Simulation summary

crystal & space group & method & result \\
\hline
Nb3Ta4V & P4/mmm, #123 & DFT (r2SCAN) & Ta 5d PDOS at E_F (states/eV/Ta atom) 0.96; Nb 4d PDOS at E_F (states/eV/Nb atom) 1.07; V 3d PDOS at E_F (states/eV/V atom) 1.02 \\
Al3Au4Cu & I4/mmm, #139 & DFT (r2SCAN) & Cu 3d PDOS at E_F (states/eV/Cu atom) 0.062; Au 5d PDOS at E_F (states/eV/Au atom) 0.060; Al 3p PDOS at E_F (states/eV/Al atom) 0.23 \\
Ag3Al2Au4 & C2/m, #12 & DFT (r2SCAN) & Ag 4d PDOS at E_F (states/eV/Ag atom) 0.052; Au 5d PDOS at E_F (states/eV/Au atom) 0.073; Al 3p PDOS at E_F (states/eV/Al atom) 0.40 \\
Hf3MnZr2 & Cmmm, #65 & DFT (r2SCAN) & Hf 5d PDOS at E_F (states/eV/Hf atom) 0.29; Zr 4d PDOS at E_F (states/eV/Zr atom) 0.78; Mn 3d PDOS at E_F (states/eV/Mn atom) 0.28 \\
As2CuLu & P4/nmm, #129 & DFT (r2SCAN) & Lu 5d PDOS at E_F (states/eV/Lu atom) 0.13; Lu 4f PDOS at E_F (states/eV/Lu atom) 0.003; Cu 3d PDOS at E_F (states/eV/Cu atom) 0.10; As 4s PDOS at E_F (states/eV/As atom) 0.022; As 4p PDOS at E_F (states/eV/As atom) 0.24 \\
AuGa3Sc3 & Imm2, #44 & DFT (r2SCAN) & Sc 3d PDOS at E_F (states/eV/Sc atom) 0.87; Au 5d PDOS at E_F (states/eV/Au atom) 0.085; Ga 4s PDOS at E_F (states/eV/Ga atom) 0.020; Ga 4p PDOS at E_F (states/eV/Ga atom) 0.25 \\
Sr2Au3Sn6 & P-62m & DFT (r2SCAN) & Sr 4d PDOS at E_F (states/eV/Sr atom) 0.31; Au 5d PDOS at E_F (states/eV/Au atom) 0.093; Sn 5s PDOS at E_F (states/eV/Sn atom) 0.095; Sn 5p PDOS at E_F (states/eV/Sn atom) 0.34 \\
Sc2HfSe4 & C2/m & DFT (r2SCAN) & Sc 3d PDOS at E_F (states/eV/Sc atom) 0.43; Hf 5d PDOS at E_F (states/eV/Hf atom) 0.32; Se 4p PDOS at E_F (states/eV/Se atom) 0.030 \\
InNdNi2 & Pmma, #51 & DFT (r2SCAN) & Nd 5d PDOS at E_F (states/eV/Nd atom) 0.57; Ni 3d PDOS at E_F (states/eV/Ni atom) 0.50; In 5s PDOS at E_F (states/eV/In atom) 0.037; In 5p PDOS at E_F (states/eV/In atom) 0.33 \\
Cd2Y & P6/mmm, #191 & DFT (r2SCAN) & Y 4d PDOS at E_F (states/eV/Y atom) 1.26; Cd 4d PDOS at E_F (states/eV/Cd atom) 0.014 \\
Ba3LaSr2Te6 & C2/m, #12 & r2SCAN+rVV10 & Ba 5d PDOS at E_F (states/eV/Ba atom) 0.38; Sr 4d PDOS at E_F (states/eV/Sr atom) 0.19; La 5d PDOS at E_F (states/eV/La atom) 0.96; La 4f PDOS at E_F (states/eV/La atom) 0.12; Te 5s PDOS at E_F (states/eV/Te atom) 0.001; Te 5p PDOS at E_F (states/eV/Te atom) 0.028 \\
Y10NiZn3 & P63/mmc & DFT (r2SCAN) & Y 4d PDOS at E_F (states/eV/Y atom) 0.61; Ni 3d PDOS at E_F (states/eV/Ni atom) 0.099; Zn 3d PDOS at E_F (states/eV/Zn atom) 0.010 \\